| Formula | Symmetry | Case | Functional | Remark | Result | experimental value |
|---|---|---|---|---|---|---|
| Sr2BiTaO6 | R-3 | - | LDA | - | hole effective mass (harmonic mean over directions) 0.464 m_e | - |
| Co-Pd-Ni compound CoPdNi | P3m1 | - | EAM (force field) | - | volume 12.6 Å^3/atom | - |
| Re2S2SeTe | P3m1 | - | LDA | - | magnetization M 0.00 μB per atom | - |
| h-BN | - | biaxially strained by -4.5% in the (0001) plane | GW (G₀W₀@PBE) | - | calculated energy gap 5.60 eV | unstrained BN (hexagonal, P63/mmc): band gap 6.4 eV (approximate) |
| AlBAs₂ | I2₁2₁2₁ | ε_[001] = -1%, uniaxial | PBEsol | - | CBM effective mass 0.34 m_e | - |
| rubidium calcium bromide (RbCaBr₃) | Pm3̄m | - | r²SCAN | - | volume 36.7 Å^3/atom | - |
| Ag-Cu-Sn compound Ag₃Cu₃Sn₂ | Pm | ε_[100] = +1%, uniaxial | PBEsol | doubtful: the k-mesh, or the interpolation on it, may be too coarse | electronic DOS in a window of about ±0.2 eV centered on the Fermi energy 0.257 states/eV per atom | - |
| In2PAs | P-4m2 | - | PBE+D3 | - | volume 27.4 Å^3/atom | - |